Simulation summary

tetragonal UOS (uranium oxysulphide) (P4/nmm, No. 129), (100)-oriented surface, 9.4 Å film by DFT (PBEsol) -> maximum site-projected spin moment 1.748 μ_B
rhombohedral chromium trichloride (R$\bar{3}$, No. 148), nanosheet, 2 layers by rev-vdW-DF2 -> maximum site-projected spin moment 2.843 μ_B
tetragonal Bi$_{2}$NiO$_{6}$ (P4$_{2}$/mnm, No. 136) by DFT-LDA (remark: doubtful) -> maximum site-projected spin moment 0.534 μ_B
beta-Co2As2O7 (C2/m) by HLE16 -> maximum site-projected spin moment 2.614 μ_B
zircon-type holmium vanadate(100) surface, 7.1 Å film by PBEsol+U+SOC -> maximum site-projected spin moment 3.826 μ_B, largest magnitude of the atomic orbital moment μ$_{L}$ 3.386 μ_B
rhombohedral F$_{6}$InNi(10$\bar{1}$0) surface (R$\bar{3}$, No. 148), 5.8 Å film by DFT-LDA -> maximum site-projected spin moment 1.925 μ_B
orthorhombic BaF$_{5}$ISn$_{2}$ (Pmma, No. 51), S dopant on a F site (S$_{\mathrm{F}}$) (site 3 of 3), 1 in 20 by r2SCAN meta-GGA -> maximum site-projected spin moment 0.174 μ_B
NaLi2CrO4 (I-42m) by HSE06 hybrid DFT -> maximum site-projected spin moment 0.862 μ_B